With HSE06, we obtain for the (10-10) surface plane of MgZn2-type EuMg2 (d_slab = 5.4 Å) a work function of 2.85 eV.